* Ge4SSe3 (space group #25), at a pressure of 4.5 GPa: rev-vdW-DF2 cell volume per atom 20 Å³/atom
* cubic Laves phase HfV2, (001)-plane biaxial strain: +2%: PBE near-Fermi-level density of states (DOS, window half-width ≈ 0.2 eV) 2.074 states/eV per atom